Calculated properties

amorphous HfO<sub>2</sub> with 6.7 OH/nm², reaction O-H* + Hf(MeCp)2Me2 → O-Hf(MeCp)2Me* + CH4 (Hf(MeCp)2Me2 = dimethylbis(methylcyclopentadienyl)hafnium) at a full inhibitor layer of acetylacetone (enol) (bound by Hacac + OH* → C5H7O2* + H2O; 3.3 per nm²), less one molecule per cell,, 1.19 nm² supercell / optB88-vdW//r2SCAN+rVV10 (remark: not checked against measurements; a surface atom is drawn up, over an unknown barrier; an unconfirmed saddle; one patch of a glass that a learned potential made) / saddle-point energy relative to the isolated reactants 0.72 eV / transition-state energy relative to the adsorbed state 1.67 eV / shift of the transition-state energy by the inhibitor, inhibited less uninhibited surface, each at its best site 1.31 eV
pristine W(110), reaction Hf(NMe2)4 → C8H23HfN4* + H* (by C-H scission; Hf(NMe2)4 = tetrakis(dimethylamido)hafnium) at a full inhibitor layer of imidazole (bound by imidazole → C3H3N2* + ½ H2; 6.1 per nm²), 1.48 nm² supercell / r2SCAN+rVV10 (remark: not checked against measurements; from a constrained structure, not a true saddle; the inhibitors move aside, over an unknown barrier) / saddle-point energy relative to the isolated reactants 2.49 eV / transition-state energy relative to the adsorbed state 3.24 eV / shift of the transition-state energy by the inhibitor, inhibited less uninhibited surface, each at its best site 6.11 eV
bare Ru(0001), reaction [C3H4F3S]* + HfCl4 → Cl* + [C3H4F3S]HfCl3 at a full inhibitor layer of CF3C2H4SH (bound by CF3C2H4SH → C3H4SF3* + ½ H2; 5.7 per nm²), 1.57 nm² cell / optB88-vdW//r2SCAN+rVV10 (remark: not checked against measurements; an inhibitor lifts off the surface, over an unknown barrier; from a constrained structure, not a true saddle; includes a rearrangement of the surface; the top may be a constrained point on the way into the layer) / saddle-point energy relative to the isolated reactants 2.01 eV
amorphous SiO<sub>2</sub> with 4.1 OH/nm², reaction O-[C6H15Si]* + Ru(EtCp)2 → O-Ru(EtCp)* + [C6H15Si]EtCp (Ru(EtCp)2 = bis(ethylcyclopentadienyl)ruthenium) at a full inhibitor layer of (tert-butyl)(dimethylamino)dimethylsilane (bound by SiMe2(tBu)(NMe2) + H* → SiC6H15* + C2H7N; 2.1 per nm²), 1.45 nm² supercell / HSE06-D3(BJ)//r2SCAN+rVV10 (remark: not checked against measurements; from a constrained structure, not a true saddle; one patch of a glass that a learned potential made; the slab has a lower form) / saddle-point energy relative to the isolated reactants 5.55 eV / transition-state energy relative to the adsorbed state 6.44 eV
pristine Cu(110), reaction Hf(NMe2)4 → Hf(NMe2)3* + NMe2* (Hf(NMe2)4 = tetrakis(dimethylamido)hafnium) at a full inhibitor layer of aniline (bound by aniline → C6H6N* + ½ H2; 3.7 per nm²), less one molecule per cell,, 1.08 nm² supercell / rev-vdW-DF2//r2SCAN+rVV10 (remark: not checked against measurements) / saddle-point energy relative to the isolated reactants -0.22 eV / transition-state energy relative to the adsorbed state 0.91 eV / reaction energy to the adsorbed products, relative to the separated reactants -0.67 eV
bare TiN(100) slab, reaction [C6H6N]* + Ru(cymene)(chd) → [C6H6N]Ru(cymene)* + chd (Ru(cymene)(chd) = (1,3-cyclohexadiene)(p-cymene)ruthenium) at a full inhibitor layer of aniline (bound by aniline → C6H6N* + ½ H2; 4.5 per nm²), less one molecule per cell,, 1.78 nm² supercell / r2SCAN+rVV10 (remark: not checked against measurements; a spectator ligand has slipped on or left its metal; an unconfirmed saddle) / saddle-point energy relative to the isolated reactants 1.72 eV
pristine Mo(110), reaction MoCl5 → MoCl4* + Cl* at a full inhibitor layer of (dimethylamino)dimethyl(3,3,3-trifluoropropyl)silane (bound by SiMe2(C2H4CF3)(NMe2) → SiC7H15NF3* + ½ H2; 2.0 per nm²), 1.54 nm² supercell / r2SCAN+rVV10 (remark: not checked against measurements; the top may be a constrained point on the way into the layer) / saddle-point energy relative to the isolated reactants -1.31 eV